Simulation summary

r2SCAN+rVV10 gives the etch step *RuOCl + *Cl → RuOCl2(g) (the Ru is an adatom, and takes Cl from the terrace) on Ru(101̄0) with 1.1 Cl/nm² on the terrace (0.92 nm² cell) (remark: r2SCAN+rVV10's magnetism here may be an artefact) a Ru-Cl separation at the saddle point (bond formed in the reaction) of 3.23 Å, a ruthenium-chlorine distance in the transition-state geometry, for the bond that breaks of 3.43 Å and a ν_imag of the transition state (lower bound) of 73 cm^-1.